rev-vdW-DF2 run on MoO2(CH3)I/Mo(110) (remark: this method missed its lab check) finished: formation energy (against Mo(s), CH4(g), HI(g), H2O(g) and H2(g)) = -4.20 eV
DFT (r2SCAN) run on molybdenum vacancy in amorphous Mo2C, mean over sites (remark: not checked against measurements; a learned potential made the glass; sites were chosen for an easy hop of the host's atom) finished: formation energy (against bulk Mo) = 1.91 eV
rev-vdW-DF2 run on CHCO adsorbed on Ru(0001) precovered with 11.8 O per nm², 1.02 nm² cell (remark: this method missed its lab check on clean surfaces; an adsorbed state may be short-lived) finished: formation energy (against CH4(g), H2O(g) and H2(g)) = 3.46 eV, change in adsorption energy from the clean surface (positive if weaker) = 1.42 eV
HISS run on amorphous gallium zinc oxide (Ga:Zn = 1:5 in atomic ratio) with interstitial oxygen, at a site where it rests at charge 0 as a peroxide ion, with O bonded to Zn at 1.93 Å, Zn at 2.08 Å, and O bonded to Zn at 1.94 Å, Zn at 1.98 Å, Fermi level at the conduction band minimum, against ½O2 (remark: a learned potential made the glass; not checked against measurements, and a related check on crystals missed; one site in one model) finished: formation energy (charge 0) = 0.73 eV
RPBE//rev-vdW-DF2 run on Ti(HF)NF on the mixed nitrogen/titanium-terminated TiN (100) surface (remark: the same calculation in rev-vdW-DF2 missed its lab check; some starts fell apart, so it may be short-lived) finished: formation energy (against Ti(s), HF(g), NH3(g) and H2(g)) = -1.31 eV
hybrid DFT (HSE06) run on oxygen vacancy (V_O) close to the interface between amorphous HfO2 and amorphous InGaZnO4, 0.9 Å into the amorphous InGaZnO4 from interface 2, at a site bonded to 2 Ga + 1 Hf, Fermi level at the VBM of amorphous InGaZnO4, against O2 molecules (remark: one site in one model; not checked against measurements) finished: formation energy (charge 0) = 4.50 eV
DD-PBE0 run on N-doped amorphous In-Ga-O (one N_O, In:Ga = 1:5), at an O site originally bonded to Ga at 1.83 Å, Ga at 1.85 Å, In at 2.13 Å, Fermi level at the conduction band minimum, against ½N2 and ½O2 (remark: a learned potential made the glass; not checked against measurements, and a related check on crystals missed; a single hole may be bound too weakly; one site in one model) finished: formation energy (charge 0) = 4.60 eV
hybrid DFT (HSE06) run on H_i in a-InGaZnO4 (quench rate 3 K/ps), mean over 7 sites with 1 Ga + 1 Zn around the site, Fermi level at the conduction band minimum, against ½H2 (remark: a learned potential made the glass; not checked against measurements) finished: formation energy (charge -1, counting only the hydride at -1) = 1.21 eV